First-principles data

1. NbRuSr2O6 [P4/mmm], (001) plane strained biaxially by +1%: GGA-PBE mean atomic volume 13 Å³/atom
2. BiSbS3, isolated sheet: LDA ionization energy 6.0 eV
3. AlCo2Ir [P4/mmm]: GGA-PBEsol formation enthalpy -0.2 eV/atom
4. AgSbAsI [Pmc21]: PET-OMAD-S (machine-learned potential) (remark: doubtful: it relaxed to a cell whose proportions differ from the given one's by over 8%) bulk modulus 22 GPa
5. CuF [P63mc]: r²SCAN0 calculated minimum vertical band gap 3.233 eV
6. VO2 [I41/amd]: r²SCAN calculated VBM–CBM gap 0.0 eV [experimental value: VO2 (monoclinic M1, P21/c): band gap = 0.7 eV (approximate, insulating phase below 68 C)]
7. Zn3Zr [I4/mmm]: GGA-PBEsol mean density of states in a window of roughly ±0.2 eV centred on E_F 0.360 states/eV per atom
8. TiPI [P3m1]: PBE+D3(BJ) single-crystal elastic constant C13 9.35 GPa, single-crystal elastic constant C33 57.12 GPa, single-crystal elastic constant C44 18.00 GPa, Poisson's ratio (Voigt–Reuss–Hill average) 0.193